DFT results

alpha-quartz SiO2 in P3221, vacancy of Si next to interstitial H; DFT (r2SCAN) (remark: v_Si–H_i(-3) may not be converged; the host may rearrange around v_Si(-2)); binding energy (positive if they attract) (v_Si(-2) + H_i(-1) → v_Si–H_i(-3)): 5.95 eV
ordered Hg0.5Zn0.5S in Pmn21, antisite sulfur on the zinc sublattice (S_Zn); r2SCAN with HSE06 band edges; emission width at 300 K (electron capture at charge +1): 0.38 eV